Simulation summary

Formula; System; Method; Remark; log10 of the desorption rate constant of the gaseous product in s⁻¹ at 250 °C
amorphous SiO2 with 4.1 OH/nm²; "reaction [C2H2N3]* + Ru(tmm)(CO)3 → [C2H2N3]Ru(tmm)(CO)2* + CO (Ru(tmm)(CO)3 = tricarbonyl(trimethylenemethane)ruthenium) at a full inhibitor layer of 1,2,4-triazole (bound by triazole + OH* → C2H2N3* + H2O; 3.4 per nm²), less one molecule per cell,, cell footprint 1.45 nm², gas pressure set to 10 Pa"; transition-state theory on ωB97M-V//r2SCAN+rVV10; "not checked against measurements; one patch of a glass that a learned potential made; the slab has a lower form; with estimated vibrations"; 13.0